DFT results

| compound | symmetry | case | theory | highest spin moment of any atom [μ_B] |
|---|---|---|---|---|
| F4GeNi | C2/c | at 3 GPa | r2SCAN+rVV10 | 1.740 |
| Cr3MnO8 | Cm | - | DFT-r2SCAN | 2.703 |
| CrAl | Fd-3m | - | DFT (LDA) | 1.256 |
| GdKSSe | R3m | - | DFT-HSE06 | 6.867 |